{"formula": "ZrN", "sg": "Fm-3m", "xc": "PBEsol on rescaled r2SCAN geometries", "remark": "not checked against measurements", "area-normalized bulk ballistic conductance G_bal/A along [1-21] at 300 K [×10¹⁵ S/m²]": 1.15}
{"formula": "Ir", "sg": "Fm-3m", "xc": "PBEsol + non-self-consistent spin-orbit coupling on rescaled r2SCAN geometries", "remark": "not checked against measurements", "area-normalized bulk ballistic conductance G_bal/A along [110] at 300 K [×10¹⁵ S/m²]": 1.94}
{"formula": "TiN", "sg": "Fm-3m", "xc": "RPBE on rescaled r2SCAN geometries", "remark": "not checked against measurements", "area-normalized bulk ballistic conductance G_bal/A along [100] at 300 K [×10¹⁵ S/m²]": 1.10}
{"formula": "Os", "sg": "P63/mmc", "xc": "RPBE on rescaled r2SCAN geometries", "remark": "not checked against measurements", "area-normalized bulk ballistic conductance G_bal/A along [0001] at 300 K [×10¹⁵ S/m²]": 1.41}